Formula	System	Theory	Remark	F 1s BE relative to that of F bound to S in SF$_{4}$ vapor (1.66 Å from the adjacent heavy atom) [eV]	Initial-state part of the F 1s shift (relative to F bonded to S in gaseous SF4, 1.66 Å from its heavy neighbour) [eV]	Final-state (screening) part of the F 1s shift (relative to F bonded to S in gaseous SF4, 1.66 Å from its heavy neighbour) [eV]
a-HfO$_{2}$ with OH coverage of 6.7 nm⁻²	F atom (bonded to S; F-S 1.66 Å) of intact adsorbed SF4, adsorbed at an areal density of 0.84/nm²	r²SCAN ΔSCF on r²SCAN+rVV10 geometries	not checked against measurements; one small patch, and a learned potential made the glass	-1.21	0.59	-1.80